We ran DFT-HSE06 on AlN in the wurtzite structure with 4.17% C and 4.17% O anion substitution (Al48C2N44O2 periodic cell, no epitaxial constraint, relaxed lattice) and found that its static permittivity perpendicular to c (at fixed strain) is 7.94 and its static permittivity along c (at fixed strain) is 9.61. When B_i in monoclinic hafnium(IV) oxide (space group P2_1/c) (spin-polarized, total moment 0 μB at charge state +3 and 1 μB at charge state +2, not the lowest-energy structure but a metastable one at charge state +3) is calculated with DFT-HSE06 (remark: one charge is never the lowest (negative U); the host also self-traps holes; such energies were too low in their lab check), the vertical emission energy if radiative (hole capture at charge +2) is 2.08 eV. We ran r²SCAN+rVV10 on the reaction MoO2Cl2 → MoO2Cl2* (between the inhibitors) at a full inhibitor layer of pivalic acid (bound by tBuCOOH → C5H9O2* + ½ H2; 3.9 per nm²), less one molecule per cell, on clean (100) surface of TiN (1.78 nm² supercell) (remark: not checked against measurements; the top may be a constrained point on the way into the layer) and found that its transition-state energy (relative to the separated reactants) is -0.60 eV. When N on O's site in amorphous Ga-Zn oxide (Ga:Zn = 1:1) (at an O site originally bonded to Ga at 1.84 Å, Ga at 1.86 Å, Zn at 1.94 Å, Fermi level at the conduction band minimum, against ½N2 and ½O2) is calculated with DFT-HSE06 (remark: a learned potential made the glass; not checked against measurements, and a related check on crystals missed; a single hole may be bound too weakly; one site in one model), the formation energy (charge 0) is 4.53 eV.